* Mg2CdS2Se (space group Cm): AK13 hole conductivity effective mass (directional harmonic mean) 0.677 m_0
* VLa2MgO6 (11-20) surface (space group R-3), 5.5 Å thick film: HISS computed band gap E_g 4.38 eV
* Ir3HfCa2 (space group P6_3/mmc): r2SCAN ΔH_f -0.67 eV atom⁻¹
* Ga3PAsSb (space group P1), neutral vacancy on the P sublattice (site 1 of 2), pure-element reservoirs, 24-atom supercell: PET-MAD-S 1.6 (machine-learned potential) formation energy E_f 3.60 eV
* CaLi2Br4 (space group C2/m), Te incorporated on the Br sublattice (3-fold site), substitution level 1/20: LDA M_tot per cell 1 μB, largest atomic spin magnetic moment 0.807 μB
* Ca2Pd6Sb (space group C2/m), (100) surface, 9.5 Å film: HSE06 (remark: doubtful: it includes the strain energy of another functional's geometry) E_surf 1.04 J/m2
* BiSO3F (001) surface (space group P2_1/m), 12.9 Å thick film: PBEsol valence band maximum below the vacuum level 6.32 eV
* Ga8AsSb7 (space group Amm2), neutral Ga vacancy (site 2 of 5), 32-atom cell, from the pure elements: r2SCAN+D3(BJ)-ATM (remark: doubtful: it includes the strain energy of another functional's geometry) formation energy E_f 2.46 eV
* MoTaN (space group P4/nmm), Sb incorporated on the Mo sublattice, substitution level 1/8: r2SCAN electronic density of states near the Fermi level (within about 0.4 eV) 0.265 states/eV per atom
* ZnCu2Zr (110) surface (space group Fm-3m), 4.3 Å thick film: HSE12s computed band gap E_g 0.00 eV
* BiSb3Se6 (space group Cm): r2SCAN+rVV10 computed widest DOS gap near the Fermi level E_F 0.250 eV, computed electronic gap between occupied and empty levels 0.250 eV
* Ga4Pd4Y3 (space group C2/m), neutral Ga-on-Pd antisite (9-fold site), pure-element reservoirs, 33-atom supercell: PBEsol formation energy E_f 0.40 eV
* ZrTi2GeO8 (space group Cmm2), (100) surface, 9.7 Å film: WC valence band maximum below the vacuum level 7.38 eV
* YSi2, (110)-oriented film, thickness t ≈ 8 Å: LDA work function 4.03 eV
* Sc2MgB6 (space group P6/mmm): r2SCAN+SOC cell volume per atom 9.9 Å³ per atom
* W4Rh5Zn (space group P4/mmm), (101) surface, 5.4 Å film: HSEsol electronic density of states near the Fermi level (within about 0.2 eV) 0.707 states/eV per atom
* Ga4NPAs2 (space group P-4m2), neutral N self-interstitial, 32-atom simulation cell: evGW0@r2SCAN computed widest DOS gap near the Fermi level E_F 0.777 eV, computed electronic gap between occupied and empty levels 0.777 eV
* Ag2Pd5Nb (space group I4/mmm), Au incorporated on the Pd sublattice (next to 4 Ag, 2 Nb and 6 Pd), substitution level 1/20: HSEsol electronic density of states near the Fermi level (within about 0.4 eV) 0.347 states/eV per atom
* VGe2O6 (001) surface (space group C2/c), 7.8 Å thick film: PBEsol total magnetic moment per atom 0.11 μ_B/atom
* Cd3Hg2S4Te (space group Imm2), neutral Hg vacancy (next to 4 S), 30-atom cell, from the pure elements: SevenNet-l3i5 (machine-learned potential) formation energy E_f 1.70 eV
* Au3Pt2Fe (space group Cm): r2SCAN density 17.88 g/cm^3, ⟨d_NN⟩ 2.721 Å, length of lattice vector a 12.15 Å, b 2.863 Å, unit-cell parameter c 5.690 Å, β angle of the conventional unit cell 103.4 deg
* Ge2As2Te5 (space group P-3m1), W incorporated on the As sublattice, substitution level 1/8: rev-vdW-DF2 (remark: doubtful: the moment doesn't fit the electron count, so bands are partly filled on this k-mesh) M_tot per cell 2.63 μB, largest atomic spin magnetic moment 1.449 μB
* NiTaP (100) surface (space group Pnma), 12.1 Å thick film: PBEsol work function 4.98 eV
* Al5Ga2P5As2 (space group Cm), neutral vacancy on the Al sublattice (site 5 of 5), pure-element reservoirs, 28-atom supercell: MACE-MPA-0+D3(BJ) (machine-learned potential) formation energy E_f 3.52 eV
* GaCu3Au3 (10-10) surface (space group P6_3/m), 12.5 Å thick film: PBEsol E_surf 1.21 J/m2
* Pb2SnSe2Te (space group P-3m1), neutral Se vacancy, 24-atom cell: HSE06 computed electronic gap between occupied and empty levels 0.147 eV
* AlRu2Sc3 (110) surface (space group P4/mmm), 4.6 Å thick film: PBEsol+DMFT maximum PM-phase persistent d-shell moment 0.068 μB, largest instantaneous d-shell magnetic moment 1.456 μB, mass enhancement m*/m 1.071
* Co2P2O7 (space group C2/m): r2SCAN+rVV10 largest atomic spin magnetic moment 2.688 μB
* HgCdS2 (100) surface (space group Pna2_1), 14.3 Å thick film: sX-LDA electron affinity 4.89 eV
* InAl4Sb5 (space group I-4m2), (100) surface, 6.6 Å film: WC electron affinity 4.69 eV
* Ga2In2STe5 (space group Cm): HSE06 ΔH_f -0.44 eV atom⁻¹
* Al4CoRh5, (110)-oriented film, around 8 angstroms thick, outermost aluminum swapped out for nickel: r2SCAN (remark: doubtful) work function 4.89 eV